| formula | space group | method | remark | formation energy from the elements [eV/atom] |
|---|---|---|---|---|
| CuPt2CoAl4 | Cmmm | LAK | doubtful: it includes the strain energy of another functional's geometry | -0.62 |
| cubic Ni$_2$CoSn | #216 | SevenNet-0 (machine-learned potential) | - | -0.07 |